Simulation summary

Mo<sub>4</sub>S<sub>2</sub>AsTe<sub>5</sub> (Cm), pair in the middle configuration / PET-OMat-S (machine-learned potential) (remark: doubtful: it includes the strain energy of another functional's geometry) / binding energy E<sub>b</sub> of the defect pair (negative for attraction): 0.101 eV
BiSi<sub>15</sub> (P-1), near configuration / DFT (LDA) / binding energy E<sub>b</sub> of the defect pair (negative for attraction): 0.141 eV
Sc<sub>6</sub>Ga<sub>2</sub>CN<sub>7</sub> (Cm), near configuration / DFT (r2SCAN) (remark: doubtful: the cells may differ in a second way, such as a distortion that only some of them made, so their differences needn't come from the stated change) / binding energy E<sub>b</sub> of the defect pair (negative for attraction): -1.035 eV
Ga<sub>7</sub>HgAs<sub>8</sub> (Cm), near configuration / GFN1-xTB (tight binding) / binding energy E<sub>b</sub> of the defect pair (negative for attraction): 0.314 eV
Sr<sub>6</sub>Si<sub>4</sub>Sb<sub>7</sub>Se (P1), widely separated impurity pair / rev-vdW-DF2 (remark: doubtful: it includes the strain energy of another functional's geometry) / binding energy E<sub>b</sub> of the defect pair (negative for attraction): -0.012 eV
BC<sub>15</sub>, nanosheet, widely separated impurity pair / Tersoff (force field) / binding energy E<sub>b</sub> of the defect pair (negative for attraction): -0.024 eV
Li<sub>8</sub>BC<sub>7</sub> (C2/m), widely separated impurity pair / DFT (PBE) (remark: doubtful: it includes the strain energy of another functional's geometry) / binding energy E<sub>b</sub> of the defect pair (negative for attraction): -0.012 eV
GaGe<sub>8</sub>Si<sub>3</sub> (P1), pair in the middle configuration / PW91 (remark: doubtful: it includes the strain energy of another functional's geometry) / binding energy E<sub>b</sub> of the defect pair (negative for attraction): 0.015 eV